formula	space group	case	functional	remark	result
TiSnSSe3	-	sheet, +3% uniaxial strain along a shortest lattice vector	PET-MAD-S 1.6 (machine-learned potential)	-	E(ε) − E(0) 5.322 meV per atom; σ_2D (uniaxial, tensile positive) 1.403 N/m
Si₂CGe	I4̄2d	biaxially strained by +0.75% in the (100) plane	PET-OMat-S (machine-learned potential)	without LO-TO splitting	highest Γ-point phonon frequency 673 cm^-1
Ta₂Mo	P3̄m1	-	DFT (PBEsol)	-	V/N 16.8 Å³ per atom
MoSSe	-	freestanding sheet	DFT-LDA	-	in-plane ⟨Y_2D⟩ 128.6 N/m